Calculated properties

InAg4 in I4/m by SG4 → enthalpy of formation -0.06 eV atom⁻¹
Mg2SiGeP4 in I-4 by SG4 → bulk modulus B_0 73 GPa
GeBiTe3 in R-3 by r2SCAN+D3(BJ) → CBM effective mass 0.12 m₀
ZnPbSeTe in P3m1 by PBEsol0+SOC → mean atomic volume 31.8 Å^3/atom